Simulation summary

r2SCAN+rVV10 with HSE06 band edges gives Mg vacancy in MgZnSe2 (space group Pmc21) a unpaired electrons (charge +2) of 0.00, a unpaired electrons (charge -1) of 1 and a unpaired electrons (charge -2) of 0.00.

r2SCAN+rVV10 with HSE06 band edges predicts that Cl vacancy in C10Cl8 (space group P21/c) (site 4e at 0.25 0.57 0.26) has a unpaired electrons (charge 0) of 1 and a unpaired electrons (charge -1) of 0.00.

r2SCAN with HSE06 band edges gives a Ge-on-Ca antisite defect in calcium metagermanate (space group I4₁/a) (crystallographic site 8c, frac. coords. [0, 0, 0]) a unpaired electrons (charge +2) of 0.00, a unpaired electrons (charge +1) of 1 and a unpaired electrons (charge 0) of 0.00.

r2SCAN+rVV10 with HSE06 band edges gives a Li substitutional on Cd in ordered CdTe₀.₂₅Se₀.₇₅ (space group P-43m) (remark: further charges may be stable) a unpaired electrons (charge 0) of 1 and a unpaired electrons (charge -1) of 0.00.

r2SCAN+rVV10 with HSE06 band edges gives a Sr substitutional on Rb in Rb₃Tl₂I₅ (space group C2/m) (site multiplicity 4, Wyckoff letter i, coordinates 0.2, 0, 0.8) (remark: further charges may be stable) a unpaired electrons (charge +1) of 0.00 and a unpaired electrons (charge 0) of 1.

r2SCAN with HSE06 band edges gives an O monovacancy in BaLa₂O₄ (space group Fd-3m) (remark: further charges may be stable) a unpaired electrons (charge +2) of 0.00, a unpaired electrons (charge +1) of 1 and a unpaired electrons (charge 0) of 0.00.

r2SCAN with HSE06 band edges gives Ca vacancy in CaZrV2O8 (space group I-4m2) (remark: further charges may be stable) a unpaired electrons (charge +4) of 0.00, a unpaired electrons (charge +3) of 1, a unpaired electrons (charge 0) of 0.00 and a unpaired electrons (charge -2) of 0.00.

r2SCAN with HSE06 band edges gives a Li interstitial in cubic dysprosium sesquioxide (remark: further charges may be stable) a unpaired electrons (charge +1) of 0.00 and a unpaired electrons (charge 0) of 1.

r2SCAN with HSE06 band edges gives a Ni substitutional on Al in B1 aluminium nitride a unpaired electrons (charge +1) of 0.00, a unpaired electrons (charge 0) of 1, a unpaired electrons (charge -1) of 2, a unpaired electrons (charge -2) of 1 and a unpaired electrons (charge -3) of 0.00.

r2SCAN with HSE06 band edges gives a Si interstitial in SrSi₇N₁₀ (space group Pc) a unpaired electrons (charge +4) of 0.00, a unpaired electrons (charge +3) of 1, a unpaired electrons (charge +2) of 0.00, a unpaired electrons (charge +1) of 1, a unpaired electrons (charge 0) of 0.00 and a unpaired electrons (charge -2) of 0.00.

r2SCAN with HSE06 band edges predicts that a Mg interstitial in Mg₂(SeO₃)F₂ (space group Pnma) (remark: further charges may be stable) has a unpaired electrons (charge +2) of 0.00, a unpaired electrons (charge +1) of 1 and a unpaired electrons (charge 0) of 0.00.

r2SCAN with HSE06 band edges predicts that an Al substitutional on Zr in Mg₄ZrN₄ (space group P-1) has a unpaired electrons (charge +2) of 1, a unpaired electrons (charge +1) of 0.00, a unpaired electrons (charge 0) of 1 and a unpaired electrons (charge -1) of 0.00.

r2SCAN+rVV10 with HSE06 band edges gives Br vacancy in WOBr4 (space group I4) (remark: further charges may be stable) a unpaired electrons (charge +1) of 0.00 and a unpaired electrons (charge 0) of 1.

r2SCAN with HSE06 band edges predicts that a Mo substitutional on vanadium in brannerite-type magnesium metavanadate has a unpaired electrons (charge +1) of 0.00 and a unpaired electrons (charge 0) of 1.

r2SCAN+rVV10 with HSE06 band edges predicts that a P substitutional on Si in silicon(IV) selenide (space group P2₁/c) (crystallographic site 4e, x/a = 0.36, y/b = 0.2, z/c = 0.36) has a unpaired electrons (charge +1) of 0.00, a unpaired electrons (charge 0) of 1 and a unpaired electrons (charge -1) of 0.00.

r2SCAN with HSE06 band edges gives an O monovacancy in Cs₃LiTi₇O₁₆ (space group P1) (1a position with (x, y, z) = (0.15, 0.44, 0.23)) (remark: further charges may be stable) a unpaired electrons (charge +2) of 0.00 and a unpaired electrons (charge +1) of 1.

r2SCAN with HSE06 band edges predicts that a Si monovacancy in Ca₃Si₈P₁₄ (space group P2₁/c) (crystallographic site 4e, x/a = 0.08, y/b = 0.19, z/c = 0.46) (remark: further charges may be stable) has a unpaired electrons (charge +1) of 1 and a unpaired electrons (charge 0) of 0.00.

r2SCAN with HSE06 band edges predicts that Al on Zr's site in ZrTiO4 (space group P2/c) (remark: further charges may be stable) has a unpaired electrons (charge +1) of 2 and a unpaired electrons (charge -1) of 0.00.

r2SCAN with HSE06 band edges gives a Fe substitutional on Ge in Ag₂HgGeS₄ (space group Pc) (remark: further charges may be stable) a unpaired electrons (charge -1) of 5.

r2SCAN with HSE06 band edges gives a vanadium substitutional on Ta in Sr₂TaN₃ (space group C2/c) (remark: further charges may be stable) a unpaired electrons (charge +4) of 0.00, a unpaired electrons (charge +1) of 1, a unpaired electrons (charge 0) of 0.00 and a unpaired electrons (charge -1) of 1.

r2SCAN with HSE06 band edges predicts that a N substitutional on O in lanthanum calcium oxoborate (space group Cm) (Wyckoff 4b, (x, y, z) = (0.32, 0.27, 0.95)) has a unpaired electrons (charge +1) of 0.00, a unpaired electrons (charge 0) of 1 and a unpaired electrons (charge -1) of 0.00.

r2SCAN with HSE06 band edges predicts that an As monovacancy in AgAsTeO₆ (space group P-31c) (remark: further charges may be stable) has a unpaired electrons (charge 0) of 5 and a unpaired electrons (charge -1) of 4.

r2SCAN with HSE06 band edges predicts that an Al substitutional on Si in clinoenstatite (magnesium metasilicate) (crystallographic site 4e, x/a = 0.05, y/b = 0.16, z/c = 0.82) has a unpaired electrons (charge 0) of 1 and a unpaired electrons (charge -1) of 0.00.

r2SCAN with HSE06 band edges predicts that V vacancy in BaV8O21 (space group P-1) (site 2i at 0.46 0.18 0.08) (remark: further charges may be stable) has a unpaired electrons (charge +1) of 0.00 and a unpaired electrons (charge -1) of 2.